According to r2SCAN+U+rVV10, MoF4 in R-3 has a modulus of rigidity of 19 GPa and a Young modulus of 46 GPa.
According to r2SCAN+U, VHfO3 in P6_3/mmc has a modulus of rigidity of 63 GPa and a Young modulus of 167 GPa.
According to r2SCAN+rVV10, cadmium tin diarsenide (CdSnAs2) in R-3m has a modulus of rigidity of 32 GPa and a Young modulus of 84 GPa. Experiment gives CdSnAs2 (I-42d) a Young's modulus of 75 GPa.
According to r2SCAN+U, MoZrO4 in I4_1/amd has a modulus of rigidity of 141 GPa and a Young modulus of 360 GPa.
At the r2SCAN+U level, Ga3Ni2LiO7 in C2/m shows a modulus of rigidity of 39 GPa and a Young modulus of 102 GPa.
At the r2SCAN+rVV10 level, MoAgRbS4 in I-4 shows a modulus of rigidity of 10.2 GPa and a Young modulus of 26.4 GPa.
At the r2SCAN meta-GGA level, Pt8Fe3CrMo4 in P4/mmm shows a modulus of rigidity of 127 GPa and a Young modulus of 325 GPa.
At the r2SCAN+rVV10 level, Bi2PbAg2Ba4Po2Te4 in R-3m shows a modulus of rigidity of 14 GPa and a Young modulus of 38 GPa.